Calculated properties

monoclinic Au1 Cu1 S1 Se3 [P2<sub>1</sub>/m, #11] by r2SCAN → ⟨V<sub>Bader</sub>⟩(Cu) 14.0 Å3, ⟨V<sub>Bader</sub>⟩(Au) 22.2 Å3, ⟨V<sub>Bader</sub>⟩(Se) 24.1 Å3, ⟨V<sub>Bader</sub>⟩(S) 21.8 Å3
tetragonal As2 O2 Sr2 Zn3 [I4/mmm, #139] by r2SCAN → DOS effective mass m<sub>d</sub>* of the conduction band 0.35 m₀, conduction band effective density of states N<sub>c</sub> at 300 K 5.2e+18 per cm³, CB1–CB2 separation 0.29 eV, hole effective mass m<sub>p</sub>* 0.47 m₀, DOS effective mass m*<sub>DOS</sub> (holes) 2.3 m₀, effective density of states for holes at T = 300 K 8.5e+19 per cm³
trigonal Cu2 Mg6 Rh1 [P-3m1, #164] by r2SCAN → calculated bandgap 0.0 eV
monoclinic Bi4 Pd2 Pt1 [C2/m, #12] by r²SCAN+rVV10 → ⟨V<sub>Bader</sub>⟩(Pd) 20.3 Å3, ⟨V<sub>Bader</sub>⟩(Pt) 22.3 Å3, ⟨V<sub>Bader</sub>⟩(Bi) 26.6 Å3
Ac2TcO5 [I4/m] by r2SCAN → electric field gradient V<sub>zz</sub> at Ac -10.5 ×10²¹ V/m², Ac quadrupolar asymmetry parameter η<sub>Q</sub> 0.70, electric field gradient V<sub>zz</sub> at Tc 17.6 ×10²¹ V/m², Tc quadrupolar asymmetry parameter η<sub>Q</sub> 0.00, absolute value of the nuclear quadrupole coupling constant of technetium 55.0 MHz, highest Tc NQR frequency 9.17 MHz
RbAgPu2Cl8 [P2/m] by r²SCAN+rVV10 → CBM effective mass 47.00 m₀
tetragonal Au4 Mg5 Zn4 [I4/m, #87] by r2SCAN → gold 5d density of states at the Fermi energy per eV per gold atom 0.037, zinc 3d density of states at the Fermi energy per eV per zinc atom 0.005
Na2TlLaBr6 [R3] by r²SCAN+rVV10 shifted to the HSE06 gap → long-wavelength limit of the optical refractive index n<sub>∞</sub> 1.81, electronic contribution to the dielectric constant 3.26, real refractive index (589 nm) 1.85, optical anisotropy Δn in the long-wavelength limit 0.017, optical birefringence at 589 nm 0.018, constringence 29
tetragonal Nb1 Zn4 Zr3 [P4/mmm, #123] by r2SCAN → calculated bandgap 0.0 eV
FeAu4 [I4/mmm] by r2SCAN → B<sub>0</sub> 152 GPa
Sr4YIn5 [P4/mmm] by r2SCAN → DOS at the Fermi level 0.49 per eV per atom
NaTaO3 [Cmcm] by r2SCAN → electron occupation of the 5d subshell per tantalum atom 2.3, centre of gravity of the occupied Ta 5d states with respect to the top of the valence band -3.79 eV, electron occupation of the 2p subshell per oxygen atom 5.0, centre of gravity of the occupied O 2p states with respect to the top of the valence band -2.33 eV